{"compound": "RuGeS", "space_group": "No. 31", "system": "(100)-oriented surface, 5.9 Å thick film", "method": "PBE", "E_vac − E_VBM [eV]": 4.6}
{"compound": "rutile-type silicon(IV) oxide", "system": "(110)-oriented surface, 11.9 Å thick film", "experiment": "SiO2 (amorphous): mean surface energy = 0.259 J/m² (296 K, surface enthalpy, dried precipitated silica gel, heat of solution calorimetry)", "method": "SevenNet-l3i5 (machine-learned potential)", "E_surf [J m-2]": 1.1}
{"compound": "ordered Hg0.5Zn0.5S0.5Se0.5", "space_group": "No. 156", "system": "(11-20)-oriented surface, 10.1 Å thick film", "method": "HSE06", "theoretical min. direct gap [eV]": 1.934}
{"compound": "IrPtSi2", "space_group": "P21/m", "method": "PET-MAD-S 1.6 (machine-learned potential)", "average volume per atom [Å³/atom]": 15}
{"compound": "Ag2PdH4", "space_group": "I4/mmm", "method": "PBE", "theoretical electronic band gap [eV]": 0.0}
{"compound": "metallic silver", "space_group": "No. 225", "system": "(001)-oriented surface, 6.1 Å thick film", "experiment": "Ag (Fm-3m): mean surface energy = 1.12 J/m² (solid at melting point)", "method": "SCC-DFTB (tight binding)", "E_surf [J m-2]": 1.2}
{"compound": "B11 TiAg", "space_group": "No. 129", "system": "(100)-oriented surface, 8.7 Å thick film", "method": "SevenNet-0 (machine-learned potential)", "E_surf [J m-2]": 1.4}
{"compound": "Pt3Se4S2", "space_group": "No. 146", "system": "isolated sheet, 1-layer-thick film", "method": "PBE+D3(BJ)", "cleaving energy [J m-2]": 0.6}